gas-phase dissociation TeMe(SMe)⁺ → TeMe + SMe⁺ (rearranged) by ωB97M-V//ωB97X-D3(BJ) (remark: not checked against measurements) => reaction energy for dissociation at 0 K 2.28 eV
gas-phase dissociation SbCl2(OiPr)⁺ → SbCl2 + OiPr⁺ (rearranged) by ωB97M-V//ωB97X-D3(BJ) (remark: not checked against measurements; the ion is at best metastable) => reaction energy for dissociation at 0 K -0.79 eV
gas-phase dissociation Cu(nacnac)(CNMe)⁺ → Cu(nacnac) + CNMe⁺, CNMe: methyl isocyanide, nacnac: N,N'-dimethyl-2,4-pentanediiminato by ωB97M-V//ωB97X-D3(BJ) (remark: not checked against measurements) => reaction energy for dissociation at 0 K 6.77 eV
gas-phase dissociation Mo(PMe3)2⁻ → Mo(PMe3)⁻ (as loosely held pieces) + PMe3 by ωB97M-V//ωB97X-D3(BJ) (remark: not checked against measurements; a ground state's spin is unsure; more diffuse functions might bind the anion more; the ion is at best metastable) => reaction energy for dissociation at 0 K 0.27 eV
the gas-phase dissociation NbCl5(C2H4)⁺ (rearranged) → NbCl5⁺ + C2H4 by ωB97M-V//ωB97X-D3(BJ) (remark: not checked against measurements) => reaction energy for dissociation at 0 K 1.22 eV
gas-phase dissociation AlCl2(hmds)⁻ → AlCl(hmds) + Cl⁻, hmds: bis(trimethylsilyl)amido by ωB97M-V//ωB97X-D3(BJ) (remark: not checked against measurements) => reaction energy for dissociation at 0 K 2.37 eV
gas-phase dissociation As(NH2)(OtBu)2⁺ → As(NH2)(OtBu)⁺ + OtBu by ωB97M-V//ωB97X-D3(BJ) (remark: not checked against measurements) => reaction energy for dissociation at 0 K 1.41 eV
gas-phase dissociation V(NHMe)4⁻ → V(NHMe)3 + NHMe⁻ by ωB97M-V//ωB97X-D3(BJ) (remark: not checked against measurements) => reaction energy for dissociation at 0 K 3.27 eV
dissociation of gaseous TaCl₄(NiPr₂)⁺ into TaCl₃(NiPr₂) and Cl⁺ by ωB97M-V//ωB97X-D3(BJ) (remark: not checked against measurements; the ion is at best metastable) => reaction energy for dissociation at 0 K 8.33 eV
the gas-phase dissociation AlMe2(NC4H8)⁻ → AlMe(NC4H8) + CH3⁻, ligand: pyrrolidino by ωB97M-V//ωB97X-D3(BJ) (remark: not checked against measurements; the ion is at best metastable) => reaction energy for dissociation at 0 K 3.35 eV
the gas-phase dissociation Mn(OH)(Me-amd)⁻ → Mn(Me-amd) + OH⁻, Me-amd: N,N'-dimethylacetamidinato by ωB97M-V//ωB97X-D3(BJ) (remark: not checked against measurements; spin-contaminated) => reaction energy for dissociation at 0 K 2.87 eV
gas-phase dissociation PtHMe(cod)⁺ → PtH(cod) + CH3⁺, cod: 1,5-cyclooctadiene by ωB97M-V//ωB97X-D3(BJ) (remark: not checked against measurements) => reaction energy for dissociation at 0 K 5.04 eV
gas-phase dissociation SbH(tBu)2⁺ → SbH(tBu) + tBu⁺ by ωB97M-V//ωB97X-D3(BJ) (remark: not checked against measurements) => reaction energy for dissociation at 0 K 1.11 eV
dissociation of gas-phase SbCl₂(NiPr₂)⁺ into SbCl(NiPr₂)⁺ and Cl by ωB97M-V//ωB97X-D3(BJ) (remark: not checked against measurements; the ion is at best metastable) => reaction energy for dissociation at 0 K 2.41 eV
gas-phase dissociation Sc(NH2)(OEt)2⁺ → Sc(NH2)(OEt) + OEt⁺ (rearranged) by ωB97M-V//ωB97X-D3(BJ) (remark: not checked against measurements) => reaction energy for dissociation at 0 K 3.03 eV
gas-phase dissociation FeCpMe(CO)2⁺ → FeCp(CO)2 + CH3⁺ by ωB97M-V//ωB97X-D3(BJ) (remark: not checked against measurements) => reaction energy for dissociation at 0 K 4.32 eV
gas-phase dissociation MoCl5(hmds)⁻ → MoCl5 + hmds⁻, hmds: bis(trimethylsilyl)amido by ωB97M-V//ωB97X-D3(BJ) (remark: not checked against measurements; far from the other functionals) => reaction energy for dissociation at 0 K 3.18 eV
gas-phase dissociation TiCl4(thf)⁻ → TiCl3(thf) + Cl⁻, thf: tetrahydrofuran by ωB97M-V//ωB97X-D3(BJ) (remark: not checked against measurements; far from the other functionals) => reaction energy for dissociation at 0 K 2.13 eV
gas-phase dissociation Fe(chd)(CO)3⁺ → Fe(CO)3⁺ + chd, chd: 1,3-cyclohexadiene by ωB97M-V//ωB97X-D3(BJ) (remark: not checked against measurements; far from the other functionals; the double hybrid and the other functionals disagree) => reaction energy for dissociation at 0 K 1.90 eV
gas-phase dissociation SiBr(NMe2)3⁺ → SiBr(NMe2)2 + NMe2⁺ (rearranged) by ωB97M-V//ωB97X-D3(BJ) (remark: not checked against measurements) => reaction energy for dissociation at 0 K 2.33 eV
the gas-phase dissociation GaCl2(NMe2)⁺ → GaCl2 + NMe2⁺ (rearranged) by ωB97M-V//ωB97X-D3(BJ) (remark: not checked against measurements) => reaction energy for dissociation at 0 K 0.53 eV
gas-phase dissociation TaCl4(hfac)⁻ → TaCl4⁻ + hfac, hfac: hexafluoroacetylacetonato by ωB97M-V//ωB97X-D3(BJ) (remark: not checked against measurements; a ground state's spin is unsure) => reaction energy for dissociation at 0 K 5.56 eV
gas-phase dissociation Hf(SiH3)(NMe2)3⁺ → Hf(NMe2)3 + SiH3⁺ by ωB97M-V//ωB97X-D3(BJ) (remark: not checked against measurements) => reaction energy for dissociation at 0 K 3.64 eV
gas-phase dissociation WO2(OtBu)2⁻ → WO(OtBu)2 + O⁻ by ωB97M-V//ωB97X-D3(BJ) (remark: not checked against measurements) => reaction energy for dissociation at 0 K 6.18 eV